We ran MACE-MPA-0 (machine-learned potential) on Ba2GeO4 in I4/mmm (under uniaxial strain of -1% in the [001] direction) and found that its atomic volume is 15.4 Å³ per atom.
When CdZn3Te2Se2 in Pmm2 is calculated with LDA, the CBM effective mass is 0.07 m_0.
When MgZnO2 in P-4m2 is calculated with r²SCAN, the mixing enthalpy with respect to F-43m ZnO and F-43m MgO is -11.73 meV per atom.
We ran r²SCAN on α-MgH2 in P42/mnm (at 1.5 GPa) and found that its elastic stiffness constant C33 is 152.2 GPa, its elastic stiffness constant C44 is 43.08 GPa, its isotropic Poisson ratio (VRH) is 0.228, its isotropic aggregate VP is 8.641 km s⁻¹, its vt (polycrystal) is 5.132 km s⁻¹ and its elastic-constant Debye temperature TD is 793.4 K.
We ran GGA-PBEsol on Sr3PbS4 in Pmmm and found that its ΔEf is -1.80 eV/atom.
We ran GGA-PBEsol on MgNbIrNi in F-43m and found that its lowest optical phonon frequency at Γ (imaginary shown as negative) is 113.8 cm⁻¹.
We ran PET-OMat-S (machine-learned potential) on HgHfCl6 in R-3 and found that its G_Hill is 5.58 GPa, its Young's modulus (Voigt–Reuss–Hill average) is 14.95 GPa, its elastic stiffness constant C11 is 20.53 GPa, its elastic stiffness constant C12 is 9.44 GPa, its elastic stiffness constant C13 is 11.78 GPa and its elastic stiffness constant C33 is 40.30 GPa.
When Ag2PdS2 in Cmc21 is calculated with LDA (remark: doubtful: it includes the strain energy of another functional's geometry), the ΔEf is -0.16 eV/atom.
When MnFe2Al in Fm-3m is calculated with LDA (remark: not the ground state), the ΔEf is -0.24 eV/atom.
We ran r²SCAN on NiPt2Fe in P4/mmm and found that its atomic volume is 13.5 Å³ per atom.
When Sr2TeBr2 in R-3m (+0.75% uniaxial strain along [0001]) is calculated with HSE06+D3, the atomic volume is 37.9 Å³ per atom.
We ran LDA on CsRbS in P63/mmc and found that its CBM effective mass is 0.38 m_0.
When Pb4Zn2Se3Te3 in Cm (lattice fixed to that of Pb4Cd2Se3Te3) is calculated with GGA-PBEsol, the mean distance to the closest neighbouring atom is 2.763 Å and the average nearest-neighbor distance at the 6-coordinate Zn site is 2.956 Å.
When Fr6O2IBr in P-6m2 is calculated with HSE, the theoretical energy gap is 2.34 eV.
We ran r²SCAN on Hf4N in Cmmm and found that its mean density of states in a window of roughly ±0.2 eV centred on EF is 0.386 states/eV per atom, its direction-averaged Drude plasma frequency is 2.737 eV and its ρ0λ averaged over transport directions is 27.05 10⁻¹⁶ Ω m².
When beta-TiBr3 in P63/mcm (3 GPa) is calculated with rVV10 (remark: doubtful: the k-mesh, or the interpolation on it, may be too coarse), the mean density of states in a window of roughly ±0.2 eV centred on EF is 0.794 states/eV per atom, the electron spin polarization in an energy window around EF is 36.97 % and the maximum local spin moment is 0.106 Bohr magnetons.
When HfPtSn2S8 in C2/m is calculated with MACE-MPA-0 (machine-learned potential), the lowest optical phonon frequency at Γ (imaginary shown as negative) is 27.09 cm⁻¹.
When Mn2AlSi2 in P-3m1 is calculated with r²SCAN (remark: not the ground state; without LO-TO splitting), the highest-frequency Γ mode without LO–TO splitting is 457 cm⁻¹.
When MgPbSn2Te4 in P2/m (+3% (001) biaxial strain) is calculated with r²SCAN, the unit-cell parameter a is 7.950 Å, the unit-cell parameter b is 4.613 Å, the c is 7.596 Å, the ρ is 6.227 g/cm³, the mean distance to the closest neighbouring atom is 3.147 Å and the shortest Pb nearest-neighbour distance is 3.220 Å.
When GaGeAs in R-3m (lattice fixed to that of GaGeSb) is calculated with r²SCAN, the mean density of states in a window of roughly ±0.2 eV centred on EF is 0.037 states/eV per atom.
We ran GGA-PBEsol on Al2PAs in P-4m2 (+2.4% uniaxial strain along [001]) and found that its atomic volume is 21.8 Å³ per atom.
We ran r²SCAN on chalcopyrite ZnSiSb2 (-0.5% (100) biaxial strain) and found that its atomic volume is 27.3 Å³ per atom.
We ran GGA-PBEsol on InAlPAs in Pmm2 (lattice fixed to that of InGaPAs) and found that its theoretical smallest valence-to-conduction band gap at the same k-point is 0.850 eV.
We ran r²SCAN on Cd6Se2Te3S in C2 (remark: without LO-TO splitting) and found that its highest-frequency Γ mode without LO–TO splitting is 218 cm⁻¹.